Computed values

Si-doped GaP (F-43m, 7.7×10²⁰ cm⁻³, 3.12% of P sites substituted), periodic array of neutral dopants, at the undoped r2SCAN lattice, no spin-orbit coupling; TASK on r²SCAN geometries (remark: not checked against measurements); valence band edge shift due to doping (lowest split component): -0.693 eV; share of the valence-band-edge spectral weight in the lowest split level: 9 %; energy shift upon doping of the second-lowest component of the split valence band maximum: 0.180 eV; spectral weight (SW) of the second lowest of the levels split from the top of the valence band: 90 %
bare Co(0001), O atom (bonded to C) of intact adsorbed CO, coverage 1.19 per nm²; r²SCAN ΔSCF on r²SCAN+rVV10 geometries (remark: not checked against measurements); O 1s binding energy shift relative to O bonded to C in gas-phase CO (work function of the adsorbate-free surface added): -6.90 eV; O 1s BE shift, initial-state part (adsorbate-free surface WF added, reference: O bonded to C in gas-phase CO): -1.22 eV; O 1s BE shift due to final-state effects, referenced to O bound to C in CO vapor (WF of the adsorbate-free surface added to the BE): -5.68 eV
SiH2(NHtBu)2 adsorbed on bare Si0.5Ge0.5(100), with buckled dimers (p(2×2)), coverage 0.41 per nm², intact; RPBE-D3//r²SCAN+rVV10 (remark: the same calculation in r2SCAN+rVV10 missed its lab check; one random arrangement of the alloy; at best metastable, as a reacted form is lower in r2SCAN+rVV10); ΔE_ads (negative means binding): -1.13 eV
monoclinic HfO2 (No. 14), Mg(Hf)-C(O) associate, charge 0, spin 1, on the O site with 3 Hf at a mean 2.08 Å, about C1 symmetry, nucleus: O with 1 C at 1.33 Å, 1 Mg at 2.15 Å and 2 Hf at 2.18 to 2.73 Å, 1.33 Å from the atom with the most spin; r²SCAN on HSE06 geometries (remark: the ground state is unsure); eQV_zz/h at the ¹⁷O nucleus: -6.04 MHz; Voronoi spin population of the atom: 0.279 electrons
electron-impact ion-pair formation from gas-phase Cr(C6H6)(CO)2 producing Cr(C6H6)(CO)⁻ and CO⁺; ωB97M-V//ωB97X-D3(BJ) (remark: not checked against measurements; a ground state's spin is unsure; spin-contaminated); thermochemical threshold at 0 K: 15.34 eV
Pt at the coincidence interface of Cu(111) with Ta-terminated trigonal Ta2N(0001), substituting for Cu 1.0 Å from the interface plane, one solute atom per 0.72 nm², matched at 13:9 surface cells, rotated by 13.9°, Ta2N strained by -1.2% and -1.2%; r2SCAN meta-GGA (remark: not checked against measurements; an idealized interface, with no sites tried inside the Ta2N); segregation energy relative to a substitutional site in bulk Cu (negative = favorable segregation): -0.33 eV
gaseous SiF(OMe)3, name: fluorotrimethoxysilane; G0W0@ωB97X-D3(BJ)//ωB97X-D3(BJ); vertical ionization energy from occupied level 7 (counted from the HOMO, degenerate levels as one): 16.0 eV; vertical ionization energy from occupied level 8 (counted from the HOMO, degenerate levels as one): 16.1 eV; vertical ionization energy from occupied level 9 (counted from the HOMO, degenerate levels as one): 17.1 eV; vertical ionization energy from occupied level 10 (counted from the HOMO, degenerate levels as one): 17.2 eV; vertical ionization energy from occupied level 11 (counted from the HOMO, degenerate levels as one): 18.7 eV
pristine monoclinic WO3(001) slab after swapping 1.8 O atoms per nm² for 2 Br atoms each, 1.08 nm² cell; r²SCAN+rVV10; VBM of the upper half of the slab vs. vacuum: -7.44 eV; conduction band edge of the slab's upper half on the absolute (vacuum) scale: -6.49 eV
2H-MoSe2, Fe(i); HSE06 hybrid DFT (remark: a lower state may be missing; less sure for a partly filled d or f shell; this method missed its lab check); (+/2+) thermodynamic transition level above the valence band edge: 0.47 eV; (+/2+) thermodynamic transition level below the conduction band edge: 0.94 eV
SiO2(101) (α-cristobalite, single SiOH: 4.9 nm⁻²), O atom (in C3H9O4Si; bonded to O and Si; accepting an H bond from O) of the adsorbed product of the step O-SiHMe(OEt)* + O3 → O-SiMe(OEt)(OOOH)* (earlier: SiHMe(OEt)2 binds at O-H and loses OEt as EtOH), coverage 0.61 per nm²; HSE06 ΔSCF on r²SCAN+rVV10 geometries (remark: its lab check passed, but had no case like this; the product may have lower forms; less sure, as electrons probably drifted into a level that the hole pulls down); O 1s core-level binding energy (CLBE, from the surface's pre-adsorption vacuum level, aligned to one measured peak): 538.91 eV; O 1s binding energy shift relative to the substrate peak: 0.96 eV
reaction cyclo[C(CH3)(Si)CHCHCHCH]* → (MeCp)* + Si* on Sc/Si-terminated ScSi(010) (axes c < a < b); harmonic transition-state theory on RPBE//rev-vdW-DF2; log10 of the forward rate constant in s⁻¹ at 200 °C: 10.3; log10 of the forward rate constant in s⁻¹ at 300 °C: 10.6; log10 of the forward rate constant in s⁻¹ at 400 °C: 10.9; log10 of the reverse rate constant in s⁻¹ at 300 °C, per site at unit coverages: -3.4
Si2Cl6 on pristine hexagonal wurtzite ZnO(10-10), coverage 0.75 per nm², reacted: split into Si2Cl5 (on O and Zn) and Cl (on Zn), 1 Si-Cl bond opened; rev-vdW-DF2//r²SCAN+rVV10 (remark: not checked against measurements; other products may be lower); reactive adsorption energy from the gas (negative if exothermic): -3.35 eV
Sn on Ga's site near the interface of amorphous HfO2 on amorphous InGaZnO4, 1.1 Å into the amorphous InGaZnO4 from interface 1, at a site bonded to 5 O, Fermi level at the VBM of amorphous InGaZnO4, against grey Sn and α-Ga; r2SCAN meta-GGA (remark: one site in one model; a lower state of another sort isn't counted; not checked against measurements); defect formation energy in charge state +1: -0.85 eV
CH3NCH2 adsorbed on Al/Ru-terminated RuAl(110); detailed balance with unit sticking on rev-vdW-DF2 (remark: this method missed its lab check on binding energies); log10 k_des (s⁻¹) at 200 °C: -2.2; log10 k_des (s⁻¹) at 300 °C: 1.3; log10 k_des (s⁻¹) at 400 °C: 3.8
SrZrO3 perovskite with 2 Bi on Sr sites and 1 strontium vacancy per 8 f.u., lowest arrangement found, stress-free, space group Pm; r²SCAN+rVV10 (remark: not checked against measurements); max. O displacement from ideal site: 0.58 Å
amorphous In-Ga-Zn oxide (In:Ga:Zn = 1:3:2), Zn atom (bonded to 5 O; 3.84 Å from the defect) at an O vacancy holding one H (charge +1; as H on metal; the missing O was bonded to 2 Ga and 2 Zn; nearest metals Zn at 1.7 Å, Ga at 1.9 Å, Ga at 2.3 Å, Zn at 2.4 Å and Ga at 3.4 Å); r2SCAN meta-GGA (remark: not checked against measurements; a learned potential made the glass; without the cell's charged background, about 0.2 eV higher per unit of positive charge; with the core hole its sign may differ); initial-state Zn 1s core-level binding energy shift relative to the Zn average in the defect-free film: -0.04 eV; defect-induced initial-state shift in the Zn 1s binding energy of the same atom: 0.00 eV
gaseous WO(NMe2)2, name: bis(dimethylamido)oxotungsten; binary-encounter-Bethe (BEB) theory on G0W0 levels//ωB97X-D3(BJ) (remark: not checked against measurements); maximum total electron ionization cross section σ_max: 24.8 Å²; electron ionization (EI) cross-section peak energy: 72 eV
monoclinic ZrO2 (No. 14), Ta(Zr)-N(O) associate, charge -1, spin 1/2, on the O site with 4 Zr at a mean 2.21 Å, about C1 symmetry, nucleus: Ta with 6 O at 2.06 to 2.26 Å and 1 N at 2.11 Å, part of the defect and with the most spin; HSE06 hybrid DFT (remark: transition-metal guests' couplings missed their lab check; the orbital term is left out, and may be large; the isotropic part lacks core polarization; in a test radical the isotropic part was over 25% off the all-electron value); ¹⁸¹Ta anisotropic hyperfine parameter b (A∥ = a + 2b): 69.1 MHz
a-In-Ga-O (cation ratio In:Ga = 3:1), O atom (bonded to 4 In; 3.07 Å from the defect) at an O vacancy (charge 0; the missing O was bonded to 3 In and 1 Ga; nearest metals In at 1.5 Å, In at 2.4 Å, Ga at 2.5 Å, In at 2.6 Å and In at 2.8 Å); r2SCAN meta-GGA (remark: not checked against measurements; a learned potential made the glass; it may ionize in a larger cell; includes a lasting rearrangement of the glass; with the core hole its sign may differ); initial-state O 1s core-level binding energy shift relative to the O average in the defect-free film: 0.02 eV; defect-induced initial-state shift in the O 1s binding energy of the same atom: -0.04 eV
amorphous In-Zn oxide (In:Zn = 1:2), O atom (neighbours Zn at 1.98 Å (which has 4 O), Zn at 2.05 Å (4 O), Zn at 2.09 Å (5 O), In at 2.33 Å (5 O)), defect-free, quenched sample 5, 1 eV broadening, energy scale calibrated to ZnO's measured peak; r²SCAN with half a core hole (remark: such values missed their lab check; a learned potential made the glass); O K-edge onset energy (σ = 0.25 Mb): 531.18 eV; spectral centroid Ec of the oxygen K-edge absorption in the range 528 to 548 eV: 538.33 eV; oxygen K-edge absorption peak energy (1st of 2 peaks): 533.0 eV; energy of the 2nd of 2 maxima in the oxygen K-edge X-ray absorption spectrum: 538.6 eV
the aqueous cleavage of the Si-Ge bond of SiH2-Ge on an edge of a ten-atom cage cut from silicon and capped with H, as on a (100) face, with Si elsewhere (a cluster model of SiGe) by HF, 3 further explicit waters, etchant at 1 mol/L, associative path; LC-ωPBE-D3(BJ)/SMD//B3LYP-D4 (remark: this method missed its lab check; rough, as its top isn't a saddle; ωB97M-V's barriers for Ge and SiGe are far above those from measured etch rates); ΔG‡ at 25 °C (maximum rise in G from the reactants or any prior minimum): 121.9 kJ/mol; decadic logarithm of the Eyring–Polanyi rate per bond in s⁻¹ at 25 °C with etchant at 1 mol dm⁻³: -8.6
ordered Hf0.5Zr0.5O2 (No. 7), W(Hf)-C(O) associate, polar orthorhombic phase, Hf and Zr in alternate (001) planes, charge +1, spin 1/2, on the O site with 2 Hf and 1 Zr at a mean 2.11 Å, about C1 symmetry, nucleus: O with 1 W at 2.01 Å and 2 Zr at 2.10 to 2.22 Å, 2.78 Å from the atom with the most spin; DD-PBE0 on HSE06 geometries (remark: this charge is never the stable one); ¹⁷O isotropic hyperfine coupling constant: -6.53 MHz; ¹⁷O anisotropic HFCC A_aniso (A∥ = A_iso + 2A_aniso): -5.95 MHz; eQV_zz/h at the ¹⁷O nucleus: -3.55 MHz; Voronoi spin population of the atom: 0.036 electrons
HF* dissociation to F* + H* on F-precovered (17.2 nm⁻²) Al-terminated Al3Ta(110), 1.4 nm² cell; r²SCAN+rVV10//rev-vdW-DF2 (remark: the same calculation in rev-vdW-DF2 missed its lab check on clean surfaces' barriers; the layer has a lower arrangement that the search missed; the surface itself rearranges; counts from the reactant's rearranged layer; the top may be too high, as its layer is in a higher form than the reactant's; may include a further rebuilding of the surface; the layer is metastable; it binds differently on the clean surface); transition-state destabilisation relative to the clean surface, both energies referenced to the gas (positive = less stable): 0.83 eV
gas-phase dissociation Sb(NHMe)3⁺ → Sb(NHMe)2 + NHMe⁺ (rearranged); ωB97M-V//ωB97X-D3(BJ) (remark: not checked against measurements); dissociation energy at 0 K: 1.01 eV
Si(100)-(2×1), with one F on each dimer atom, C atom (in C8H24N4Zr; bonded to 3 H and N; one of 8 alike) of reacted Zr(NMe2)4 (split into C4H12F2N2Zr (with F2 from the slab, with no bond to the surface) and 2 × C2H6N (on Si)), coverage 0.85 per nm²; HSE06 ΔSCF on r²SCAN+rVV10 geometries (remark: its lab check passed, but had no case like this; other products may be lower); C 1s core-level binding energy (CLBE, from the surface's pre-adsorption vacuum level, aligned to one measured peak): 291.03 eV
amorphous SiC:H with a hydrogen content of 42 at.% (simulation cell Si40C44H60), reaction Si-CH3 + CH3OH → Si-OCH3 + CH4 of one molecule with one Si-CH3 bond, at one 1.88 Å bond picked as typical, with the attacked Si bonded to 4 C, and the leaving C to 3 H and 1 Si at angles of 106°, 108° and 120° to the bond, at the transition state; r²SCAN+rVV10 (remark: the glass is a bond-switching model); atoms-in-molecules (AIM) charge on the Si undergoing attack: 2.77 e; Bader charge on the leaving C atom: -0.52 e; partial charge (Bader) on the molecule's O: -1.33 e; Bader charge of the transferred hydrogen: 0.59 e
CuAl2 (I4/mcm), C16 structure, in shear on (011) along [11-1], other stresses relaxed; RPBE (remark: the same calculation in r2SCAN missed its lab check); ideal shear strength (ISS) taken as the first peak in true stress: 7.09 GPa
cubic Ru (No. 225), under a constant hydrostatic pressure of 8 GPa, in tension along [100], other stresses relaxed, stress and strain counted from the hydrostatic state; r2SCAN meta-GGA (remark: not checked against measurements; in r2SCAN an instability sets in before the peak); ideal tensile strength (ITS, first local maximum in true stress): 54.3 GPa; nominal tensile strain at the stress maximum: 25 %
substitutional F at the O site in a-InGaZnO with In:Ga:Zn = 1:1:2, at an O site originally bonded to Ga at 1.82 Å, Zn at 1.96 Å, Zn at 1.97 Å; r2SCAN meta-GGA (remark: a learned potential made the glass; not checked against measurements; one site in one model); Fermi level, counted upwards from the conduction band minimum, at which the ion takes two electrons and parts into a neutral O vacancy and a distant ion (charge +1): 0.66 eV
bare GaN(10-10) surface, ordered monolayer of the amine C8H19N (R-NH2 → RNH2*, R = octyl), 2.43 molecules per nm², 2 per cell; BEEF-vdW on rev-vdW-DF2 geometries (remark: not checked against measurements; protons moved, so the layer isn't quite the equation's product); energy of reaction per attached molecule starting from the unfunctionalised substrate and the gas (negative if downhill): -2.02 eV
surface reaction Mo(C6H6)(CO)3* → Mo(cyclo[CCHCHCHCHCH])(CO)3* + H* on Mo(110) precovered to 9.1 × 10¹⁴ CO per cm², 1.75 nm² cell; rev-vdW-DF2 (remark: this method missed its lab check on clean surfaces' barriers; the barrier may be too high, as the path starts above the reactants' lowest state; any barrier to entering the layer is left out); ETS − E(gas-phase reactant): -1.93 eV
4H-SiC(0001), with one OH on each top Si atom, ordered monolayer of the aminosilane C16H21NSi (O-H* + R-SiMe2(NMe2) → O-SiMe2R* + HNMe2, R = biphenyl-4-yl); rev-vdW-DF2 (remark: not checked against measurements; on the hexagonally stacked one of this polytype's two terraces; a small difference, which magnifies errors; at one density or more, the reference surface relaxed to a lower form); ΔE_rxn per additional molecule for a coverage change from 2.04 to 2.44 nm⁻² (exothermic if negative): 1.2 eV